Calculated properties

## V_O + H near the interface of a-HfO2 on a-InGaZn4O7, distance from interface 1 into the amorphous InGaZn4O7: 1.8 Å
hybrid DFT (HSE06) results
remark: one site in one model; the passivant doesn't stay bonded at the defect
net spin magnetic moment in charge state +1: 0.00 μ_B
length of the shortest bond formed by the H atom, with O, charge state +1: 1.014 Å
q_IAO(H), charge state +1: 0.34 e

## β-Si3N4(0001) surface with 6.0 NH2/nm² and 6.0 NH/nm², reaction N-SiH2I* + H → N-SiHI* + H2 (hydrogen abstraction by a radical; following N-H* + SiH2I2 → N-SiH2I* + HI; the grafted Si is bonded to one NH of the surface), 1.50 nm² supercell
RPBE//r2SCAN+rVV10 results
remark: not checked against measurements; no other adsorption site was searched
reactant adsorption energy (negative if bound): 0.11 eV